When InCuSTe (I212121, No. 24) is calculated with GGA-PBEsol, the formation energy per atom is -0.3 eV per atom.
We ran PET-OMat-S+D3(BJ) (machine-learned potential) on ZnCdS2 (R3m, No. 160) and found that its formation energy per atom is -0.7 eV per atom.
We ran LDA on Ni2RuFe2 (R-3m, No. 166) (remark: doubtful: it includes the strain energy of another functional's geometry) and found that its formation energy per atom is 0.1 eV per atom.
We ran PET-OMAD-S (machine-learned potential) on GaInPSb (Pmm2, No. 25) and found that its formation energy per atom is -0.1 eV per atom.